DFT results

| crystal | space group | system | functional | mean transverse strain [%] |
|---|---|---|---|---|
| SrCaTe4 | P4/nbm, No. 125 | uniaxially strained by +1.6% along [110] | HSE06 | -0.236 |
| Mg2Ni3Si | R-3m | -1% uniaxial strain along [0001] | r²SCAN | 0.264 |
| SiSn | P-3m1, No. 164 | uniaxially strained by +1% along [11-20] | HSE06 | -0.200 |
| CsSn2Br5 | I4/mcm | +3% uniaxial strain along [110] | r²SCAN | -0.653 |
| 1T-NbS2 | P-3m1, No. 164 | uniaxially strained by +2% along [11-20] | r2SCAN+D3(BJ) | -0.392 |
| Al5As4Sb | I-4, No. 82 | uniaxially strained by +1.5% along [001] | HSE06 | -0.458 |
| Au3Mg | I4/mmm, No. 139 | uniaxially strained by +2% along [001] | r²SCAN | -0.866 |
| PdAu2In | P3m1, No. 156 | uniaxially strained by -0.75% along [11-20] | r²SCAN | 0.424 |
| 1T-PdSe2 | - | uniaxially strained by +1% along [1-100] | r²SCAN | -0.418 |
| YSc4N5 | R-3m | -2% uniaxial strain along [1-100] | r²SCAN | 0.405 |
| R-phase NiTi | P-3, No. 147 | uniaxially strained by -0.5% along [0001] | r²SCAN | 0.202 |
| TaRh2Al | P4/mmm | -3% uniaxial strain along [110] | r²SCAN | 1.094 |
| Nb2GeSe2 | R-3m, No. 166 | uniaxially strained by -2.4% along [1-100] | r2SCAN+D3(BJ) | 0.787 |
| Mo2Co | I4/mcm, No. 140 | uniaxially strained by -2.25% along [110] | r²SCAN | 0.785 |
| HfTi3N2 | P4mm, No. 99 | uniaxially strained by +0.75% along [001] | r²SCAN | -0.191 |
| BaMg2Au2 | I4/mmm, No. 139 | uniaxially strained by +1.5% along [001] | r²SCAN | -0.482 |